First-principles data

r2SCAN+rVV10 gives P42/nmc tetragonal HfO2 containing 9.38% cerium on the metal sites (zero external stress, random alloy modelled by one Hf29Ce3O64 SQS) a cell volume normalized per cation site of 33.59 Å³. r2SCAN+rVV10 predicts that t-ZrO2:Ba (P42/nmc) with 6.25% Ba on the cation sublattice and 3.12% charge-compensating V_O on the O sublattice (coherent with the (111) plane of the polar phase at +2% biaxial strain, in its own most stable orientation, one SQS supercell (Zr30Ba2O62)) (remark: the tetragonal cell is distorted, and is tetragonal only on average) has a cell volume normalized per cation site of 34.98 Å³ and an average biaxial film stress σf (compressive negative) of 4.5 GPa. r2SCAN+rVV10 gives Y:Hf0.5Zr0.5O2 in the antipolar Pbca phase, 6.25 cation% Y, with compensating V_O on 1.56% of O sites (coherent with the (001) plane of the polar phase at 0% biaxial strain, in its own most stable orientation, one SQS supercell (Hf15Zr15Y2O63)) a cell volume normalized per cation site of 33.79 Å³ and an average biaxial film stress σf (compressive negative) of 1.6 GPa. r2SCAN+rVV10 predicts that polar orthorhombic (Pca21) ZrO2 with Al on 6.25% of the cation sites and Ta on 6.25% of the cation sites (stress-free, one quasi-random Zr28Al2Ta2O64 cell, lowest unconstrained path found for polarization reversal in 32 formula units) (remark: the saddle is unconfirmed) has a cell volume per cation at the saddle point of 33.73 Å³ and a calculated band gap (at the transition state) of 4.31 eV. r2SCAN+rVV10 predicts that layered hexagonal (held flat) AlN with Cr on 33.3% of the cation sites (stress-free, one quasi-random Al32Cr16N48 cell) (remark: an electronic state is unsure) has a cell volume normalized per cation site of 20.04 Å³, a c/a axial ratio of 1.231 and a total magnetic moment of the cell (spin only, ferromagnetic initialization) of 48 μB. r2SCAN+rVV10 predicts that ZrO2:(Y,F) in the polar Pca2₁ phase, 6.25% cation-site Y and 3.12% anion-site F (zero stress, single Zr30Y2O62F2 SQS, homogeneous polarization switching via Pbcm, O ions crossing the cation planes) has a cell volume per cation at the saddle point of 33.47 Å³ and a calculated band gap (at the transition state) of 4.53 eV. r2SCAN+rVV10 predicts that antipolar Pbca HfO2 with a cation-site Sn fraction of 3.12% and an uncompensated O-site vacancy fraction of 1.56% (zero external stress, random alloy modelled by one Hf31SnO63 SQS) has a cell volume normalized per cation site of 32.92 Å³. r2SCAN+rVV10 predicts that polar orthorhombic (Pca21) HfO2 with Al on 6.25% of the cation sites, Si on 3.12% of the cation sites and compensating vacancies on 1.56% of the O sites (stress-free, one quasi-random Hf29Al2SiO63 cell, uniform polarization reversal with the polar and spacer layers swapping roles) (remark: the band's highest image may be no saddle) has a cell volume per cation at the saddle point of 33.68 Å³ and a calculated band gap (at the transition state) of 4.31 eV. r2SCAN+rVV10 gives wz-AlN with a cation-site Lu concentration of 16.7% (film orientation (0001), -2% biaxial strain, Al40Lu8N48 simulation cell, one quasi-random structure) a cell volume normalized per cation site of 21.94 Å³, a c/a axial ratio of 1.632, a ⟨u⟩ of 0.3791 and an average biaxial film stress σf (compressive negative) of -8.0 GPa. r2SCAN+rVV10 gives Pbca-phase ZrO2:Al (Al on 6.25% of cation sites) with compensating vacancies on 1.56% and further uncompensated vacancies on 1.56% of O sites (zero external stress, random alloy modelled by one Zr30Al2O62 SQS) a cell volume normalized per cation site of 33.22 Å³. r2SCAN+rVV10 predicts that antipolar orthorhombic (Pbca) ZrO2 co-doped with 12.5 cat.% Gd and 12.5 cat.% Nb (zero external stress, random alloy modelled by one Zr24Gd4Nb4O64 SQS) has a cell volume normalized per cation site of 34.07 Å³. r2SCAN+rVV10 predicts that w-AlN:B with B at 16.7% of cation sites, located in every other (0001) cation plane (free of stress, Al40B8N48 per cell, easiest unconstrained route found for 180° polarization switching in 48 formula units) has a cell volume per cation at the saddle point of 19.93 Å³, a c/a (TS) of 1.612 and a calculated band gap (at the transition state) of 4.16 eV. r2SCAN+rVV10 gives polar orthorhombic (Pca21) Hf0.5Zr0.5O2 with Yb on 18.8% of the cation sites and compensating vacancies on 4.69% of the O sites (stress-free, one quasi-random Hf13Zr13Yb6O61 cell) (remark: the polar phase is strongly distorted) a cell volume normalized per cation site of 34.13 Å³ and an avg. polar displacement of anions vs. ideal fluorite lattice sites of 0.189 angstrom. r2SCAN+rVV10 gives wurtzite GaN co-doped with Ca (16.7% of cation sites) and Si (16.7% of cation sites) (zero external stress, random alloy modelled by one Ga32Ca8Si8N48 SQS) a cell volume normalized per cation site of 23.56 Å³, a c/a axial ratio of 1.610 and a ⟨u⟩ of 0.3803. r2SCAN+rVV10 predicts that Y–Gd co-doped polar o-phase Hf0.5Zr0.5O2 (Pca2_1) with Y on 3.12% and Gd on 3.12% of cation sites, compensated by vacancies on 1.56% of O sites (zero stress, single Hf15Zr15YGdO63 SQS cell, homogeneous polarization switching with polar and spacer layers interchanged) (remark: 4f levels left out) has a cell volume per cation at the saddle point of 33.87 Å³ and a calculated band gap (at the transition state) of 4.06 eV. r2SCAN+rVV10 gives Hf0.5Zr0.5O2 (Pca2₁) doped with Ce at 6.25% of the cation sublattice ((001) film, -2% biaxial strain, Hf15Zr15Ce2O64 SQS cell, homogeneous polarization switching with polar and spacer layers interchanged) a cell volume per cation at the saddle point of 33.08 Å³ and a calculated band gap (at the transition state) of 2.67 eV. r2SCAN+rVV10 predicts that orthorhombic Pca2_1 HfO2:Zr with Zr on 75% of cation sites and the dopants put into adjacent cation planes in turn, the planes normal to the polar phase's c axis (unstrained Zr24Hf8O64 supercell) has a cell volume normalized per cation site of 33.69 Å³ and an avg. polar displacement of anions vs. ideal fluorite lattice sites of 0.288 angstrom. r2SCAN+rVV10 predicts that GaN:Gd (8.33 cat%), layered hexagonal structure with the layers fixed flat (zero external stress, random alloy modelled by one Ga44Gd4N48 SQS) has a cell volume normalized per cation site of 23.22 Å³ and a c/a axial ratio of 1.405. r2SCAN+rVV10 predicts that polar orthorhombic (Pca21) ZrO2 with Si on 6.25% of the cation sites, with the dopants filling adjacent cation planes in turn, normal to the polar phase's c axis (stress-free, Zr30Si2O64 cell, uniform polarization reversal with oxygen crossing the cation planes, through Pbcm) has a cell volume per cation at the saddle point of 32.90 Å³ and a calculated band gap (at the transition state) of 3.67 eV. r2SCAN+rVV10 predicts that tetragonal (P42/nmc) ZrO2 with N on 1.56% of the anion sites and F on 1.56% of the anion sites (stress-free, Zr32O62NF cell) has a cell volume normalized per cation site of 33.65 Å³. r2SCAN+rVV10 gives wz-AlN with a cation-site B concentration of 8.33% ((0001)-oriented film at -1% epitaxial strain, biaxial, one Al44B4N48 special quasirandom structure, uniform switching through the hexagonal layered (h-BN-type) phase) a cell volume per cation at the saddle point of 18.51 Å³, a c/a (TS) of 1.536 and a calculated band gap (at the transition state) of 4.32 eV. r2SCAN+rVV10 gives wurtzite GaN with Zn on 6.25% of the cation sites and W on 2.08% of the cation sites (stress-free, one quasi-random Ga44Zn3WN48 cell) a cell volume normalized per cation site of 22.83 Å³, a c/a axial ratio of 1.626 and a ⟨u⟩ of 0.3776. r2SCAN+rVV10 gives Gd–Ti co-doped polar o-phase HfO2 (Pca2_1) with Gd on 12.5% and Ti on 6.25% of cation sites, compensated by vacancies on 3.12% of O sites (zero external stress, random alloy modelled by one Hf26Gd4Ti2O62 SQS) (remark: the polar phase is strongly distorted) a cell volume normalized per cation site of 33.68 Å³ and an avg. polar displacement of anions vs. ideal fluorite lattice sites of 0.215 angstrom. r2SCAN+rVV10 predicts that Mg-substituted polar orthorhombic ZrO2 with Mg on 3.12% of cation sites and 1.56% of the O sites vacant to compensate it ((111) film, +3% biaxial strain, Zr31MgO63 SQS cell, homogeneous polarization switching with polar and spacer layers interchanged) (remark: the polar phase is strongly distorted) has a cell volume per cation at the saddle point of 34.86 Å³ and a calculated band gap (at the transition state) of 4.19 eV. r2SCAN+rVV10 predicts that antipolar orthorhombic (Pbca) Hf0.5Zr0.5O2 with Mg on 3.12% of the cation sites and compensating vacancies on 1.56% of the O sites (clamped to the polar phase's (111) plane at +1% biaxial strain, in its own lowest orientation, one quasi-random Zr16Hf15MgO63 cell) has a cell volume normalized per cation site of 33.82 Å³ and an average biaxial film stress σf (compressive negative) of 5.1 GPa. r2SCAN+rVV10 gives Mg-substituted polar orthorhombic ZrO2 with Mg on 3.12% of cation sites and 1.56% of the O sites vacant to compensate it (zero stress, single Zr31MgO63 SQS, lowest-energy unconstrained switching path found, 32 f.u. reversed) a cell volume per cation at the saddle point of 33.83 Å³ and a calculated band gap (at the transition state) of 4.39 eV. r2SCAN+rVV10 predicts that gadolinium-doped Al0.67Sc0.33N, rocksalt phase, doping level 8.33% of cation sites (zero external stress, random alloy modelled by one Al28Sc16Gd4N48 SQS) has a cell volume normalized per cation site of 20.10 Å³. r2SCAN+rVV10 gives tetragonal (P42/nmc) HfO2 with La on 6.25% of the cation sites and Ta on 6.25% of the cation sites (clamped to the polar phase's (001) plane at 0% biaxial strain, in its own lowest orientation, one quasi-random Hf28La2Ta2O64 cell) (remark: the tetragonal cell is distorted, and is tetragonal only on average) a cell volume normalized per cation site of 33.90 Å³ and an average biaxial film stress σf (compressive negative) of -1.6 GPa. r2SCAN+rVV10 predicts that non-polar orthorhombic (Pbcn) HfO2 with Si on 3.12% of the cation sites and uncompensated vacancies on 3.12% of the O sites (stress-free, one quasi-random Hf31SiO62 cell) has a cell volume normalized per cation site of 36.03 Å³. r2SCAN+rVV10 predicts that wz-ZnO with a cation-site Be concentration of 41.7% (zero stress, single Zn28Be20O48 SQS, homogeneous polarization switching via the nonpolar h-BN-like phase) has a cell volume per cation at the saddle point of 19.62 Å³, a c/a (TS) of 1.558 and a calculated band gap (at the transition state) of 2.59 eV. r2SCAN+rVV10 predicts that layered hexagonal (held flat) AlN with Zr on 6.25% of the cation sites and compensating vacancies on 2.08% of the cation sites (stress-free, one quasi-random Al44Zr3N48 cell) has a cell volume normalized per cation site of 20.01 Å³ and a c/a axial ratio of 1.258. r2SCAN+rVV10 gives zinc blende GaN with Gd on 16.7% of the cation sites (stress-free, one quasi-random Ga40Gd8N48 cell) a cell volume normalized per cation site of 24.70 Å³.